Compound & Symmetry & Case & Theory & Remark & Fermi contact term for ⁶⁹Ga [MHz] & b(⁶⁹Ga) (axial hf term, A∥ = a + 2b) [MHz] \\
\hline
wurtzite GaN & - & boron-iron pair (B_Ga–Fe_Ga), charge 0, spin 5/2, about C1 symmetry, nucleus: Ga with 4 N at 1.95 to 1.96 Å, 3.21 Å from the atom with the most spin & DD-PBE0 on HSE06 geometries & the isotropic part lacks core polarization & 6.72 & 1.01 \\
β-Ga2O3 & C2/m & Li on Ga's site next to Sn on Ga's site, charge +1, spin 1, on the Ga site with 4 O at a mean 1.84 Å and the Ga site with 6 O at a mean 2.00 Å, about Cs symmetry, nucleus: Ga with 4 O at 1.81 to 1.89 Å, 1.89 Å from the atom with the most spin, mean of 2 alike & PBEsol on HSE06 geometries & the isotropic part lacks core polarization & -36.1 & 0.70 \\